Computed values

formula, system, theory, remark, energy of the reaction-path starting point relative to the neutral site and HF at infinite separation [eV], "TS energy referenced to the separated reactants, neutral site and gas-phase HF [eV]", final-state energy relative to the isolated neutral site and gas-phase HF [eV]
normal near-interfacial Si-Si bond in a nitrided-SiO2-on-Si structure ((001) orientation), "1.2 Å into the Si from interface 1, total charge 0, reaction: Si-Si + HF → Si-F + H-Si", RPBE, one path at one site in one model; not checked against measurements, 0.06, 1.55, 0.02